First-principles data

Task: estimate the r2SCAN on HSE06 geometries result for a Ta–Sr defect pair (Ta_{Hf}–Sr_{Hf}) in monoclinic HfO2 (charge 0, spin 1/2, about C1 symmetry, nucleus: Sr with 7 O at 2.32 to 2.47 Å, part of the defect, 2.37 Å from the atom with the most spin) (remark: the isotropic part lacks core polarization).
Answer: ⁸⁷Sr Fermi contact constant a -21.7 MHz and ⁸⁷Sr anisotropic hyperfine coupling b (A∥ = a + 2b) -5.70 MHz